## FeAl, thin (110)-oriented layer, approx. thickness 8 Å, Rh instead of the outermost Al
RPBE results
theoretical band gap: 0.0 eV